Computed values

At the ωB97M-V/C-PCM//B3LYP-D4 level, the aqueous oxidation of the Si-Si bond of SiH(SiH3)2-SiH3 (a cluster model of silicon) by H2O2 with NH3 (3 further explicit waters, etchant at 1 mol/L, its parts already together, multistep oxidation) (remark: this method missed its lab check) shows a Gibbs free energy of the reactant complex relative to the separated reactants at 25 °C of 35.8 kJ mol⁻¹, a ΔG‡(TS1) vs. separated reactants (Si–O formation, 25 °C) of 62.1 kJ mol⁻¹, a Gibbs free energy of the intermediate (bond intact) relative to the separated reactants at 25 °C of 50.6 kJ mol⁻¹, a Gibbs free energy of TS2 (Si–O formation, Si–Si and O–O cleavage, H transfer) relative to the separated reactants at 25 °C of 94.0 kJ mol⁻¹ and a free energy of the product complex with respect to the isolated reactants at 25 °C of -447.1 kJ mol⁻¹.
At the r²SCAN-D4/SMD//B3LYP-D4 level, the aqueous cleavage of the Si-Si bond of Si(SiH3)2(OH)-SiH3 (a cluster model of silicon) by HF with acetic acid (3 further explicit waters, etchant at 1 mol/L, its parts already together, associative path) (remark: this method missed its lab check) shows a Gibbs free energy of the reactant complex relative to the separated reactants at 25 °C of 17.2 kJ mol⁻¹, a ΔG‡(TS1) vs. separated reactants (Si–F formation, 25 °C) of 63.6 kJ mol⁻¹, a Gibbs free energy change for forming the intermediate adduct from the separated reactants at 25 °C of 53.0 kJ mol⁻¹, a ΔG‡ measured from the separated reactants at 25 °C (TS2: Si–Si scission and H transfer) of 87.6 kJ mol⁻¹ and a free energy of the product complex with respect to the isolated reactants at 25 °C of -71.8 kJ mol⁻¹.